{"compound": "HgF", "space_group": "I4/mmm, #139", "system": "external pressure of 1.5 GPa", "method": "vdW-DF-cx", "remark": "without LO-TO splitting", "ω_max(Γ) [cm⁻¹]": 318}
{"compound": "Ca6SnSiO2", "space_group": "P4/mmm, #123", "method": "SevenNet-l3i5 (machine-learned potential)", "remark": "without LO-TO splitting", "ω_max(Γ) [cm⁻¹]": 306}
{"compound": "NbWCo4", "space_group": "F-43m, #216", "method": "MACE-MPA-0 (machine-learned potential)", "remark": "without LO-TO splitting", "ω_max(Γ) [cm⁻¹]": 325}
{"compound": "Zr3Au2", "space_group": "I4/mmm, #139", "method": "PBEsol", "remark": "without LO-TO splitting", "ω_max(Γ) [cm⁻¹]": 209}
{"compound": "KMgAsO4", "space_group": "I-4, #82", "method": "HSE06", "remark": "without LO-TO splitting", "ω_max(Γ) [cm⁻¹]": 914}
{"compound": "MgHg4Zn2Te7", "space_group": "Imm2", "method": "MACE-MPA-0 (machine-learned potential)", "remark": "without LO-TO splitting", "ω_max(Γ) [cm⁻¹]": 243}
{"compound": "C32H34N2O2S2", "space_group": "P-1, #2", "system": "external pressure of 3 GPa", "method": "rVV10", "remark": "without LO-TO splitting", "ω_max(Γ) [cm⁻¹]": 3187}
{"compound": "CePt2Al2", "space_group": "P4/nmm, #129", "method": "SevenNet-0 (machine-learned potential)", "remark": "without LO-TO splitting", "ω_max(Γ) [cm⁻¹]": 317}
{"compound": "PtNiGeSi", "space_group": "P4mm, #99", "method": "PET-OMat-S (machine-learned potential)", "remark": "without LO-TO splitting", "ω_max(Γ) [cm⁻¹]": 373}
{"compound": "CdFeRh4Al2", "space_group": "P4/mmm, #123", "method": "MACE-MPA-0 (machine-learned potential)", "remark": "without LO-TO splitting", "ω_max(Γ) [cm⁻¹]": 296}
{"compound": "Pd4NiCuSn2", "space_group": "Pmmm, #47", "method": "HISS", "remark": "without LO-TO splitting", "ω_max(Γ) [cm⁻¹]": 220}
{"compound": "GeSi5", "space_group": "P-3m1, #164", "method": "CHGNet 0.3.0 (machine-learned potential)", "remark": "without LO-TO splitting", "ω_max(Γ) [cm⁻¹]": 401}
{"compound": "Al5BNP3As2", "space_group": "Pm, #6", "method": "PBEsol", "remark": "without LO-TO splitting", "ω_max(Γ) [cm⁻¹]": 838}
{"compound": "C6H11F6N2P", "space_group": "P21/c", "system": "at 2 GPa", "method": "rVV10", "remark": "without LO-TO splitting", "ω_max(Γ) [cm⁻¹]": 3264}
{"compound": "CoNi3Al4", "space_group": "P4/mmm, #123", "method": "HSE06", "remark": "without LO-TO splitting", "ω_max(Γ) [cm⁻¹]": 374}
{"compound": "YCu2O4", "space_group": "I4_1/a, #88", "method": "SevenNet-0 (machine-learned potential)", "remark": "without LO-TO splitting", "ω_max(Γ) [cm⁻¹]": 591}
{"compound": "Cs2CuRhF6", "space_group": "Fm-3m, #225", "method": "PET-MAD-S 1.6 (machine-learned potential)", "remark": "without LO-TO splitting", "ω_max(Γ) [cm⁻¹]": 402}
{"compound": "C18H8N4O2", "space_group": "P2_1/c, #14", "method": "HSE06+D3(BJ)", "remark": "doubtful: the cell isn't fully relaxed; without LO-TO splitting", "ω_max(Γ) [cm⁻¹]": 3238}
{"compound": "Nb3WS6", "space_group": "R3, #146", "method": "PET-OMAD-S (machine-learned potential)", "remark": "without LO-TO splitting", "ω_max(Γ) [cm⁻¹]": 443}
{"compound": "Ru6Al5Si", "space_group": "Cmmm, #65", "method": "SevenNet-l3i5 (machine-learned potential)", "remark": "without LO-TO splitting", "ω_max(Γ) [cm⁻¹]": 359}
{"compound": "WPd12", "space_group": "Im-3, #204", "method": "EAM (force field)", "remark": "without LO-TO splitting", "ω_max(Γ) [cm⁻¹]": 207}
{"compound": "Ga3BP2Sb2", "space_group": "Cm, #8", "method": "SevenNet-l3i5 (machine-learned potential)", "remark": "without LO-TO splitting", "ω_max(Γ) [cm⁻¹]": 611}
{"compound": "Mn2InAl", "space_group": "P4/mmm, #123", "method": "MACE-MPA-0 (machine-learned potential)", "remark": "without LO-TO splitting", "ω_max(Γ) [cm⁻¹]": 270}
{"compound": "ZrIrZn5", "space_group": "P4/mmm, #123", "method": "PET-OMat-S (machine-learned potential)", "remark": "without LO-TO splitting", "ω_max(Γ) [cm⁻¹]": 245}
{"compound": "Hf2CBi", "space_group": "P63/mmc", "method": "PBEsol", "remark": "without LO-TO splitting", "ω_max(Γ) [cm⁻¹]": 582}
{"compound": "Y3AuIn5", "space_group": "P-62m, #189", "method": "r2SCAN", "remark": "without LO-TO splitting", "ω_max(Γ) [cm⁻¹]": 163}
{"compound": "Cs2AgAuTe2", "space_group": "P-6m2", "method": "PBEsol", "remark": "without LO-TO splitting", "ω_max(Γ) [cm⁻¹]": 145}
{"compound": "In3PAs2", "space_group": "P4/mmm, #123", "method": "MACE-MPA-0 (machine-learned potential)", "remark": "without LO-TO splitting", "ω_max(Γ) [cm⁻¹]": 143}
{"compound": "Al4BAs4Sb", "space_group": "R3m, #160", "method": "PET-MAD-S 1.6 (machine-learned potential)", "remark": "without LO-TO splitting", "ω_max(Γ) [cm⁻¹]": 616}
{"compound": "Li2GeBr4", "space_group": "I4/mmm, #139", "method": "PET-MAD-S 1.6 (machine-learned potential)", "remark": "without LO-TO splitting", "ω_max(Γ) [cm⁻¹]": 386}
{"compound": "Co3Au7", "space_group": "C2/m, #12", "method": "EAM (force field)", "remark": "without LO-TO splitting", "ω_max(Γ) [cm⁻¹]": 181}
{"compound": "Zn3PdGa2Al3", "space_group": "P-62m, #189", "method": "PET-MAD-S 1.6 (machine-learned potential)", "remark": "without LO-TO splitting", "ω_max(Γ) [cm⁻¹]": 274}